Formula & Symmetry & Functional & Result \\
\hline
AlGaNSb & Pmc21, No. 26 & DFT (r2SCAN) & near-Fermi-level density of states (DOS, window half-width ≈ 0.2 eV) 0.185 states/eV per atom; Voigt–Reuss–Hill shear modulus 43.62 GPa; E_VRH 112.7 GPa; Poisson's ratio (Hill) 0.292; vL (polycrystal) 5.322 km s⁻¹; transverse wave speed cT in a polycrystalline solid 2.883 km s⁻¹ \\
In4Al2La3 & C2/m, No. 12 & HSEsol & near-Fermi-level density of states (DOS, window half-width ≈ 0.2 eV) 0.325 states/eV per atom \\